CaSnAs2O8 in C2/m was studied in r2SCAN, where its formation enthalpy equals -1.88 eV per atom. Al1 Cu1 S4 Sn1 in I4̄ was studied in BLYP (remark: doubtful: it includes the strain energy of another functional's geometry), where its formation enthalpy equals -0.64 eV per atom. Within RPA@r²SCAN, Al1 Hf1 Ir1 Mg1 in F4̄3m is found to have a formation enthalpy of -0.53 eV per atom. Ag1 In1 Sr1 in Imm2 was studied in r2SCAN, where its formation enthalpy equals -0.46 eV per atom. Within r²SCAN+rVV10, Al2 Ba1 S2 Se2 in Cccm (remark: doubtful: it includes the strain energy of another functional's geometry) is found to have a formation enthalpy of -1.65 eV per atom. Co2RhNi3Mg6 in Immm was studied in HSE06, where its formation enthalpy equals -0.03 eV per atom. CrAu5 in Pmmm was studied in PET-OMat-S (machine-learned potential), where its formation enthalpy equals 0.01 eV per atom. Within r²SCAN+SOC, Pt1 Te5 in P2/m is found to have a formation enthalpy of -0.16 eV per atom.